Simulation summary

Crystal & Case & Functional & Remark & Result \\
\hline
gaseous SiCl2(NiPr2) & name: dichloro(diisopropylamido)silicon & binary-encounter-Bethe (BEB) theory on G0W0 levels//ωB97X-D3(BJ) & this method missed its lab check & peak value of the total electron ionisation cross-section Q_ion 29.7 Å² \\
gaseous SiCl2(NCMe) & name: (acetonitrile)dichlorosilicon & binary-encounter-Bethe (BEB) theory on Hartree-Fock orbitals with an ωB97M-V threshold & this method missed its lab check & peak value of the total electron ionisation cross-section Q_ion 15.8 Å² \\
gaseous SbOBr3 & name: tribromooxoantimony & binary-encounter-Bethe (BEB) theory on G0W0 levels//ωB97X-D3(BJ) & this method missed its lab check & peak value of the total electron ionisation cross-section Q_ion 17.5 Å² \\
gaseous NbCl4(SMe) & name: tetrachloro(methanethiolato)niobium & binary-encounter-Bethe (BEB) theory on G0W0 levels//ωB97X-D3(BJ) & not checked against measurements & peak value of the total electron ionisation cross-section Q_ion 25.4 Å²; electron energy at the ionization cross section maximum 68 eV \\
gaseous W(NtBu)2 & name: bis(tert-butylimido)tungsten & binary-encounter-Bethe (BEB) theory on G0W0 levels//ωB97X-D3(BJ) & not checked against measurements; spin-contaminated & peak value of the total electron ionisation cross-section Q_ion 34.6 Å²; electron energy at the ionization cross section maximum 70 eV \\
gaseous SnMe2Et & name: ethyldimethyltin & binary-encounter-Bethe (BEB) theory on G0W0 levels//ωB97X-D3(BJ) & this method missed its lab check & peak value of the total electron ionisation cross-section Q_ion 17.6 Å² \\
gaseous In(vinyl) & name: vinylindium & binary-encounter-Bethe (BEB) theory on G0W0 levels//ωB97X-D3(BJ) & this method missed its lab check & peak value of the total electron ionisation cross-section Q_ion 10.3 Å² \\
gaseous InMe(CF3) & name: methyl(trifluoromethyl)indium & binary-encounter-Bethe (BEB) theory on G0W0 levels//ωB97X-D3(BJ) & this method missed its lab check & peak value of the total electron ionisation cross-section Q_ion 12.6 Å² \\
gaseous 1-C4F8 & name: octafluoro-1-butene & binary-encounter-Bethe (BEB) theory on G0W0 levels//ωB97X-D3(BJ) & this method missed its lab check & peak value of the total electron ionisation cross-section Q_ion 15.0 Å² \\
gaseous CBrI & name: bromoiodomethylene & binary-encounter-Bethe (BEB) theory on Hartree-Fock orbitals with an ωB97M-V threshold & this method missed its lab check & peak value of the total electron ionisation cross-section Q_ion 10.8 Å² \\
gaseous SiCl(NMe2) & name: chloro(dimethylamido)silicon & binary-encounter-Bethe (BEB) theory on Hartree-Fock orbitals with an ωB97M-V threshold & this method missed its lab check & peak value of the total electron ionisation cross-section Q_ion 13.8 Å² \\
gaseous ICl2 & name: iodine dichloride & binary-encounter-Bethe (BEB) theory on Hartree-Fock orbitals with an ωB97M-V threshold & this method missed its lab check; its ionization threshold is unsure & peak value of the total electron ionisation cross-section Q_ion 10.9 Å² \\
gaseous GaMe2(NMe3) & name: dimethyl(trimethylamine)gallium & binary-encounter-Bethe (BEB) theory on G0W0 levels//ωB97X-D3(BJ) & this method missed its lab check & peak value of the total electron ionisation cross-section Q_ion 21.8 Å² \\
gaseous GeH(SiH3) & name: hydrido(silyl)germanium & binary-encounter-Bethe (BEB) theory on Hartree-Fock orbitals with an ωB97M-V threshold & this method missed its lab check & peak value of the total electron ionisation cross-section Q_ion 9.21 Å² \\
gaseous SnH2Cl & name: chlorodihydridotin & binary-encounter-Bethe (BEB) theory on G0W0 levels//ωB97X-D3(BJ) & this method missed its lab check & peak value of the total electron ionisation cross-section Q_ion 8.79 Å² \\
gaseous SiHF2Br & name: bromodifluorosilane & binary-encounter-Bethe (BEB) theory on Hartree-Fock orbitals with an ωB97M-V threshold & this method missed its lab check & peak value of the total electron ionisation cross-section Q_ion 8.03 Å² \\